Simulation summary

At the r2SCAN level, Ba$_{4}$Ir$_{3}$O$_{10}$ (Cmce) (remark: the magnetic order is undecided) shows a net magnetic moment of 0.06 μB per atom. At the r2SCAN level, B$_{2}$Ga$_{4}$O$_{9}$ (Pmn2$_{1}$) shows a density of 4.40 g/cm³, an energy above competing phases of 118 meV/atom and a cohesive energy of 5.43 eV/atom. According to r2SCAN+rVV10, Ba$_{2}$InRh$_{2}$ (C2/c) has a bulk modulus of 57 GPa. According to r2SCAN, cubic Ca2Sn (Fm-3m) has a volume of 35.8 Å³ per atom. At the HSEsol level, BiIn$_{15}$Se$_{16}$Te$_{8}$ (Cm) shows a calculated band gap of 1.91 eV. At the r2SCAN level, the (101) face of La$_{8}$Pt$_{17}$Sb$_{14}$ (I4cm) (remark: on the PtSb side of (101), S next to La, H to Pt) shows a barrier to splitting adsorbed H2S in r2SCAN of 0.00 eV and a transition-state energy for splitting H2S in r2SCAN of -0.838 eV. According to LDA, the (11$\bar{1}$) face of GeHgNa (P2$_{1}$/c) has a surface energy of 0.58 J/m². At the r2SCAN level, Sc4N3 (R-3m) shows a bulk modulus of 143 GPa. According to r2SCAN+U+rVV10, I$_{3}$LiMn (R$\bar{3}$) has a bulk modulus of 24 GPa. At the r2SCAN+rVV10 level, OsPb$_{15}$Te$_{24}$ (P1) shows a volume of 33.6 Å³ per atom. At the r2SCAN+rVV10 level, CuNa$_{3}$Se$_{2}$ (R$\bar{3}$c) shows a density of 3.29 g/cm³, an energy above competing phases of 42 meV/atom and a cohesive energy of 3.11 eV/atom. According to r2SCAN, ferroelectric orthorhombic O$_{2}$Zr has a density of 5.99 g/cm³, an energy above competing phases of 17 meV/atom and a cohesive energy of 7.52 eV/atom. Measurements on O2Zr (phase not stated) find a density of 6.1 g/cm³ (structural zirconia ceramic) and a cohesive energy of 7.573 eV per atom (heats of formation).